DFT results

compound; space group; case; theory; remark; classical activation energy for hole capture at charge -2, from the CC diagram [eV]; non-radiative hole-capture barrier by Marcus theory, starting from charge state -2 [eV]
ZnGaInO4; P2/m; Ga monovacancy, no cation disorder, net spin moment 0 μB in charge state -1 and 1 μB in charge state -2, charge state -1 being a metastable configuration; HSE06; "one charge is never the lowest (negative U); the same atoms are lower as another defect; a lower electronic state was found; the carrier changes its orbital on the way; such barriers missed their lab check, and real ones can be far lower"; 0.16; 0.11